Compound & System & Functional & Remark & Quadrupole coupling C_Q of ¹⁷O [MHz] \\
\hline
low-density amorphous structure of InGaZnO$_{4}$ at 4.75 grams per cubic centimetre & O atom (bonded to 1 In and 2 Zn; 3.28 Å from the defect) at interstitial H (charge +1; as a hydroxyl; nearest metals In at 2.6 Å, In at 2.6 Å, In at 3.0 Å, Ga at 3.0 Å and Zn at 3.3 Å) & LAK on r²SCAN geometries & such values missed their lab check; a learned potential made the glass & 4.36 \\